Calculated properties

At the RPBE ΔSCF on r²SCAN+rVV10 geometries level, a surface Mo atom (bonded to 2 O and 10 Mo, and to N of the adsorbate; 1.0 Å below the adsorbate-free surface's top heavy atom) beside the adsorbed product of the step SiH3(NiPr2) → SiH3* + NiPr2* on Mo(110), with half a layer of O in threefold hollows (2×1) (coverage 0.89 per nm²) (remark: its lab check passed, but had no case like this; the product may have lower forms) shows a binding energy of the Mo 3d5/2 photoemission line (zero at the Fermi level, calibrated using one measured line) of 228.31 eV and a Mo 3d5/2 relative binding energy (substrate line set to zero) of 0.41 eV.